Calculated properties

Nb in Im-3m, No. 229, 1/2⟨111⟩ pure screw dislocation, Burgers vector b = 1/2⟨111⟩, dislocation line ∥ ⟨111⟩, periodic dipole array, core–core distance 24 Å / GGA-PBEsol (remark: not checked against measurements) / dislocation core energy per unit length (core radius r<sub>c</sub> = b) 0.189 eV/Å / ΔV/L of the dislocation 1.6 Å³/Å